First-principles data

tetragonal Sr2TiNbO6 (P4/mmm) (-2% biaxial strain parallel to (001)) was studied in PBE, where its volume equals 12.5 Å³ per atom.